Formula  Case  Theory  Remark  Result
antipolar orthorhombic (Pbca) ZrO2 with Ga on 3.12% of the cation sites and Nb on 3.12% of the cation sites  stress-free, one quasi-random Zr30GaNbO64 cell  HSE06 on r2SCAN+rVV10 geometries  not checked against measurements  calculated band gap (counting any defect levels) 4.71 eV
lutetium-doped Ga₀.₇₅Sc₀.₂₅N, rocksalt phase, doping level 4.17% of cation sites  stress-free, one quasi-random Ga34Sc12Lu2N48 cell  HSE06 on r2SCAN+rVV10 geometries  this method missed its lab check  calculated band gap (counting any defect levels) 2.56 eV
polar orthorhombic (Pca21) ZrO₂ with In on 6.25% of the cation sites and Ta on 6.25% of the cation sites  stress-free, one quasi-random Zr28In2Ta2O64 cell  HSE06 on r2SCAN+rVV10 geometries  not checked against measurements  calculated band gap (counting any defect levels) 5.29 eV
Ti-site-substituted SrTiO₃ in the perovskite structure (1 Hf per 4 f.u.)  (001) film at -2% biaxial strain, space group P4  HSE06 on r2SCAN+rVV10 geometries  not checked against measurements; for one orientation of the dopants  calculated band gap 3.67 eV
polar orthorhombic (Pca21) ZrO₂ with Ga on 3.12% of the cation sites and Ta on 3.12% of the cation sites  stress-free, one quasi-random Zr30GaTaO64 cell  HSE06  not checked against measurements  calculated band gap (counting any defect levels) 5.30 eV
Y–Gd co-doped polar o-phase Hf₀.₅Zr₀.₅O₂ (Pca2_1) with Y on 3.12% and Gd on 3.12% of cation sites, compensated by vacancies on 1.56% of O sites  stress-free, one quasi-random Hf15Zr15YGdO63 cell, uniform polarization reversal through the tetragonal structure  HSE06 on r2SCAN+rVV10 geometries  4f levels left out  calculated band gap (at the transition state) 5.26 eV
ZrO₂:Ce (Pca2₁, Ce on 6.25% of cation sites)  (111) film at +2% biaxial strain, one quasi-random Zr30Ce2O64 cell, uniform polarization reversal with oxygen crossing the cation planes, through Pbcm  HSE06 on r2SCAN+rVV10 geometries  -  calculated band gap (at the transition state) 3.84 eV
rocksalt-structured GaN with 12.5% of its cation sites taken by Mg and 12.5% by Zr  stress-free, one quasi-random Ga36Mg6Zr6N48 cell  PBEsol  the same calculation in HSE06 missed its lab check  calculated band gap (counting any defect levels) 1.50 eV
6.25% Ge-substituted polar orthorhombic ZrO₂ (Pca21) with layer-by-layer dopant filling of adjacent cation planes normal to b  stress-free, Zr30Ge2O64 cell, uniform polarization reversal with oxygen crossing the cation planes, through Pbcm  HSE06 on r2SCAN+rVV10 geometries  -  calculated band gap (at the transition state) 4.67 eV
layered hexagonal AlN alloyed with Er (4.17% of the cation sublattice), flat layers imposed  stress-free, one quasi-random Al46Er2N48 cell  PBEsol  the same calculation in HSE06 missed its lab check; 4f levels left out  calculated band gap (counting any defect levels) 3.07 eV
monoclinic ZrO₂ (P21/c) with uncompensated O vacancies on 3.12% of O sites  clamped to the polar phase's (111) plane at 0% biaxial strain, in its own lowest orientation, Zr32O62 cell  PBEsol  not checked against measurements; the monoclinic phase is strongly distorted  calculated band gap (counting any defect levels) 0.88 eV
wurtzite AlN co-doped with Zn (16.7% of cation sites) and Zr (16.7% of cation sites)  (0001) film at -1% biaxial strain, one quasi-random Al32Zn8Zr8N48 cell  HSE06 on r2SCAN+rVV10 geometries  this method missed its lab check  calculated band gap (counting any defect levels) 2.94 eV
wurtzite AlN with Cr on 16.7% of the cation sites  stress-free, one quasi-random Al40Cr8N48 cell  r²SCAN  the same calculation in HSE06 missed its lab check  calculated band gap (counting any defect levels) 0.30 eV
anatase TiO2 with 4 F for O and 1 Ti vacancy in 16 formula units  lowest arrangement found, stress-free, space group C2  DD-PBE0 on r2SCAN+rVV10 geometries  not checked against measurements  calculated band gap 3.68 eV
Gd,Ta co-doped antipolar orthorhombic Pbca ZrO₂ with 3.12% Gd and 3.12% Ta on the cation sites  stress-free, one quasi-random Zr30GdTaO64 cell  LDA  not checked against measurements; 4f levels left out  calculated band gap (counting any defect levels) 3.65 eV
Pca21-phase HfO₂ in which Si fills adjacent cation planes normal to a in turn, on 12.5% of the cation sites  stress-free, Hf28Si4O64 cell  HSE06 on r2SCAN+rVV10 geometries  not checked against measurements  calculated band gap (counting any defect levels) 5.74 eV
anatase TiO2 with 1 Mg for Ti and 2 Ta for Ti in 8 formula units  lowest arrangement found, stress-free, space group Cm  DD-PBE0 on r2SCAN+rVV10 geometries  not checked against measurements  calculated band gap 3.72 eV
tetragonal (P42/nmc) HfO2 with La on 6.25% of the cation sites and Mo on 3.12% of the cation sites  stress-free, one quasi-random Hf29La2MoO64 cell  LDA  not checked against measurements; the tetragonal cell is distorted, and is tetragonal only on average  calculated band gap (counting any defect levels) 2.28 eV
w-AlN:Gd with Gd at 8.33% of cation sites  (0001) film at -3% biaxial strain, one quasi-random Al44Gd4N48 cell, lowest unconstrained path found for polarization reversal in 48 formula units  HSE06 on r2SCAN+rVV10 geometries  4f levels left out  calculated band gap (at the transition state) 4.57 eV
TiO₂:Si (rutile, 1 Si_Ti in 8 f.u.)  (101) film clamped to the lattice of RuO2, space group P-1  PBEsol  not checked against measurements  calculated band gap 1.88 eV
lutetium-doped HfO₂, monoclinic P21/c polymorph, 12.5% cation-site substitution, 3.12% of O sites vacant as compensation  stress-free, one quasi-random Hf28Lu4O62 cell  HSE06  not checked against measurements  calculated band gap (counting any defect levels) 5.29 eV
polar orthorhombic (Pca21) HfO2 with In on 6.25% of the cation sites and Nb on 6.25% of the cation sites  stress-free, one quasi-random Hf28In2Nb2O64 cell, uniform polarization reversal with oxygen crossing the cation planes, through Pbcm  HSE06 on r2SCAN+rVV10 geometries  -  calculated band gap (at the transition state) 4.77 eV
polar orthorhombic (Pca21) ZrO₂  (001) film at +3% biaxial strain, uniform polarization reversal with oxygen crossing the cation planes, through Pbcm  HSE06 on r2SCAN+rVV10 geometries  -  calculated band gap (at the transition state) 4.81 eV
perovskite (SrTiO₃)_4 cell with La occupying 1 and Na occupying 1 of the Sr positions  lowest arrangement found, stress-free, space group P1  DD-PBE0 on r2SCAN+rVV10 geometries  not checked against measurements; its symmetry isn't settled  calculated band gap 3.56 eV
wz-AlN  (0001) film at -1% biaxial strain, lowest unconstrained path found for polarization reversal in 48 formula units  HSE06 on r2SCAN+rVV10 geometries  -  calculated band gap (at the transition state) 5.31 eV
Be-doped polar orthorhombic ZrO₂ (Pca2₁) with Be on 3.12% of cation sites and charge-compensating vacancies on 1.56% of O sites  stress-free, one quasi-random Zr31BeO63 cell  HSE06 on r2SCAN+rVV10 geometries  not checked against measurements  calculated band gap (counting any defect levels) 5.14 eV
TiO₂:Al (rutile, 2 Al_Ti + 1 V_O in 8 f.u.)  lowest arrangement found, (100) film clamped to the lattice of RuO2, space group Cm  LDA  not checked against measurements; functionals give different space groups  calculated band gap 2.17 eV
SrTiO₃-based perovskite alloy with 1 La on the Sr sublattice and 1 Ga on the Ti sublattice per 8 formula units  one quasi-random cell, stress-free, space group P1  DD-PBE0 on r2SCAN+rVV10 geometries  not checked against measurements; its symmetry isn't settled  calculated band gap 3.53 eV
w-AlN:In with In at 16.7% of cation sites  (0001) film at +3% biaxial strain, one quasi-random Al40In8N48 cell, uniform polarization reversal through the layered hexagonal structure  HSE06 on r2SCAN+rVV10 geometries  -  calculated band gap (at the transition state) 3.53 eV
AlN:Ca,Zr (25 and 25 cat%, respectively), layered hexagonal structure with the layers fixed flat  stress-free, one quasi-random Al24Ca12Zr12N48 cell  r²SCAN  the same calculation in HSE06 missed its lab check  calculated band gap (counting any defect levels) 1.15 eV
charge-compensated Sr-doped tetragonal Hf₀.₇₅Zr₀.₂₅O₂ (P42/nmc) with Sr on 6.25% of cation sites and vacancies on 3.12% of O sites  stress-free, one quasi-random Hf23Zr7Sr2O62 cell  r²SCAN  not checked against measurements; the tetragonal cell is distorted, and is tetragonal only on average  calculated band gap (counting any defect levels) 4.52 eV
Pca2₁ Hf₀.₅Zr₀.₅O₂ with 12.5% V on cation sites and 6.25% N on anion sites  stress-free, one quasi-random Hf14Zr14V4O60N4 cell  HSE06 on r2SCAN+rVV10 geometries  not checked against measurements  calculated band gap (counting any defect levels) 3.65 eV